Compound  Symmetry  Method  Electron-phonon resistivity at 300 K [μΩ·cm]
Dy2 Hg3 Sn3  Pmmm  GGA-PBEsol  22.1
In7 Y1  Fm$\bar{3}$m  r²SCAN  25.5
As5 Th1 Y4  Immm  r²SCAN  21.0
Ba1 Ge2 Li2 Mg2  R$\bar{3}$m  GGA-PBEsol  69.8
Tm2 Zn17  R$\bar{3}$m  GGA-PBEsol  17.7
PtAg3  Pm-3m  r²SCAN  2.6
ScNiCu  Pnma  r²SCAN  22.9
ScTi2N3  P-3m1  r²SCAN  27.3